Q: What does harmonic transition-state theory on r2SCAN+rVV10//rev-vdW-DF2 give for the reaction Co(Me-amd)2* → Co(CH3NC(CH2)NCH3)(Me-amd)* + H* on Si-terminated CoSi2(111) precovered with 8.1 Cl per nm² (1.49 nm² cell, Me-amd: N,N'-dimethylacetamidinate) (remark: the same calculation in rev-vdW-DF2 missed its lab check on clean surfaces' barriers; the surface itself rearranges; includes a transfer of charge that depends on the cell, and is probably overstated; may be too fast, as any rise to the separated fragments isn't counted; may be bound too weakly, as this method favours another spin)?
A: The log10 of the forward rate constant in s⁻¹ at 200 °C is -16.8, the log10 of the forward rate constant in s⁻¹ at 300 °C is -11.9 and the log10 of the forward rate constant in s⁻¹ at 400 °C is -8.4.

Q: What does harmonic transition-state theory on r2SCAN+rVV10//rev-vdW-DF2 give for SiFI3* → SiFI2* + I* on the Si/Ti-terminated C54-TiSi2(131) surface (lattice parameters a < b < c) (remark: the same calculation in rev-vdW-DF2 missed its lab check on barriers; an adsorbate has partly split; close to its periodic image, so may depend on the cell's size; it probably has a faster way to split; no saddle, as the path falls straight to the products)?
A: The log10 of the forward rate constant in s⁻¹ at 200 °C is 13.0, the log10 of the forward rate constant in s⁻¹ at 300 °C is 13.1 and the log10 of the forward rate constant in s⁻¹ at 400 °C is 13.1.